Relaxed structures from a DFT study of the aqueous oxidation of the In-As bond of In(OH)2(H2O)-AsH2 (a cluster model of InAs) by HO2⁻; 3 further explicit waters, multistep oxidation

They can include metastable forms and fragments. Learned potentials proposed many of the starting structures.

An intermediate (1 As, 13 H, 1 In and 8 O atoms, charge -1, singlet), relaxed in B3LYP-D4 in a continuum of water:
23
pbc="F F F"
O 1.15 -2.597 -0.02
In -0.243 -1.146 -0.754
O -1.465 -2.367 -1.919
O 1.187 0.074 -1.701
As -0.902 -0.185 1.64
O -0.362 1.451 1.84
O -1.278 2.774 -0.229
O -1.787 0.539 -1.635
O 2.84 -1.103 1.487
O 2.028 1.436 0.512
H 1.612 -3.01 -0.765
H -1.185 -3.285 -1.79
H 0.74 0.681 -2.309
H -0.945 2.315 0.61
H -0.361 -0.958 2.824
H -2.382 -0.187 1.964
H -2.074 3.257 0.038
H -2.707 0.278 -1.475
H -1.661 1.395 -1.136
H 2.616 -0.191 1.198
H 2.246 -1.68 0.934
H 1.18 1.497 1.029
H 1.752 1.013 -0.343

An intermediate (1 As, 13 H, 1 In and 8 O atoms, charge -1, singlet), relaxed in B3LYP-D4 in a continuum of water:
23
pbc="F F F"
O 1.11 -1.988 -2.951
In 0.571 -1.471 -1.018
O 0.275 -3.264 0.006
O 2.142 -0.521 -0.001
As -1.413 0.242 -0.68
O -0.989 1.501 0.428
O -0.614 -2.27 2.413
O 0.656 0.23 2.201
O 1.562 2.149 -0.469
O -2.262 3.796 0.041
H 1.089 -1.2 -3.514
H -0.388 -3.8 -0.457
H 2.97 -1.021 -0.064
H 0.018 0.745 1.642
H -2.69 -0.389 -0.174
H -1.889 0.918 -1.945
H -0.329 -2.688 1.562
H -0.196 -1.379 2.387
H 1.327 -0.064 1.539
H 1.931 1.243 -0.352
H 0.633 2.035 -0.152
H -1.782 2.926 0.175
H -1.731 4.27 -0.615

An intermediate (1 As, 13 H, 1 In and 8 O atoms, charge -1, singlet), relaxed in B3LYP-D4 in a continuum of water:
23
pbc="F F F"
O 0.023 0.338 -2.172
In 1.111 -0.6 -0.568
O 1.448 -1.365 1.407
O 3.055 0.123 -1.013
As -1.758 -1.106 0.37
O -2.842 0.358 0.509
O 0.263 0.335 2.999
O -1.395 2.135 -0.993
O 0.768 1.476 0.563
O 1.118 -2.55 -1.433
H -0.873 1.482 -1.58
H 2.403 -1.372 1.572
H 3.538 -0.569 -1.489
H -2.417 1.073 -0.025
H -2.724 -2.026 -0.367
H -2.062 -1.667 1.749
H -0.664 0.06 3.062
H 0.67 0.705 -2.794
H -1.657 2.881 -1.55
H 0.489 1.245 1.483
H -0.004 1.92 0.145
H 0.791 -2.479 -2.341
H 0.717 -0.395 2.463
